Calculated properties

r2SCAN+U predicts that BaCaVO(PO4)2 (P21/c) has an electron DOS mass mde of 11 mₑ, an effective conduction band density of states (300 K) of 8.6e+20 cm^-3, a splitting between the lowest CB and the next like-spin CB of 0.00 eV, a separation between the spin-up and spin-down conduction band minima of 0.75 eV, a hole effective mass mh* of 26 mₑ and a valence-band density-of-states effective mass of 9.7 mₑ. r2SCAN gives orthorhombic BaPdIn2 (Cmcm, no. 63) an ε1 at 633 nm of -2.9 and an imaginary permittivity ε″ at 633 nm of 13. r2SCAN predicts that cubic TaRuRhIn (F-43m, no. 216) has a net magnetic moment μ of 0.23 μ_B/atom. r2SCAN+rVV10 gives rhombohedral La8As3P3N (R-3m, no. 166) a mean Bader atomic volume of lanthanum of 25.0 Å³, a mean Bader atomic volume of arsenic of 35.7 Å³, a mean Bader atomic volume of phosphorus of 33.5 Å³ and a mean Bader atomic volume of nitrogen of 19.7 Å³. r2SCAN gives orthorhombic Y5As4Se (Immm, no. 71) an Y 4d projected DOS at the Fermi level (states/eV per Y atom) of 0.30, an As 4s projected DOS at the Fermi level (states/eV per As atom) of 0.001, an As 4p projected DOS at the Fermi level (states/eV per As atom) of 0.056 and a Se 4p projected DOS at the Fermi level (states/eV per Se atom) of 0.036. r2SCAN+rVV10 predicts that orthorhombic Hg2AsBr (Pmma, no. 51) has a closest Hg–As contact distance of 2.51 Å and a closest Hg–Br contact distance of 2.75 Å. r2SCAN+U gives LiNpVO6 (P-1) a volume per atom of 14.4 Å^3/atom. r2SCAN+rVV10 shifted to the HSE06 gap gives tetragonal Cs2PdH4 (P42/mnm, no. 136) an optical absorption edge at 1 μm⁻¹ (direct transitions only) of 4.47 eV, a calculated energy difference ΔE (absorption onset minus band gap) of 0.25 eV, an optical absorption edge at 10 μm⁻¹ (direct transitions only) of 4.77 eV, a direct absorption coefficient at 589 nm of 0.00 per μm and an ideal solar cell efficiency η (thickness L = 0.5 μm, direct absorption) of 0.0 %. HSE06 predicts that La5B4N9 (Pbcm) has a calculated lowest direct bandgap of 2.20 eV and a calculated electronic band gap Eg with SOC included of 2.20 eV. r2SCAN+rVV10 predicts that orthorhombic CaSc2Te4 (Imma, no. 74) has an average Bader charge of Ca of 1.45 e, an average Bader charge of Sc of 1.71 e and an average Bader charge of Te of -1.22 e. r2SCAN+U predicts that rhombohedral Ca3NiMnO6 (R-3c, no. 167) has a zz component of the Ca electric-field-gradient tensor in its principal axis system of -1.90 ×10²¹ V/m², a quadrupole asymmetry parameter for calcium of 0.28, an unsigned quadrupole coupling constant (QCC) of Ca of 1.88 MHz, a position of the highest-frequency peak in the calcium NQR spectrum of 0.399 MHz, a zz component of the Ni electric-field-gradient tensor in its principal axis system of 4.64 ×10²¹ V/m² and a quadrupole asymmetry parameter for nickel of 0.00. r2SCAN predicts that orthorhombic Au5ZnIn (Cmcm, no. 63) has a heat of formation of -0.14 eV atom⁻¹.